Computed values

Task: estimate the DFT (r2SCAN) result for an O atom (bonded to 2 In and 2 Ga; 3.43 Å from the defect) at interstitial H (charge -1; as a hydroxyl; nearest metals Ga at 2.2 Å, Zn at 2.3 Å, Ga at 2.7 Å, Ga at 2.7 Å and In at 3.0 Å) in non-crystalline InGaZnO4 (remark: such values missed their lab check; a learned potential made the glass; metals trap two of the electrons, and in HSE06 such forms are almost never as stable as charge +1; the sign means little, as η is near 1).
Answer: C_Q (e²qQ/h) of ¹⁷O 2.78 MHz and EFG asymmetry parameter η 0.99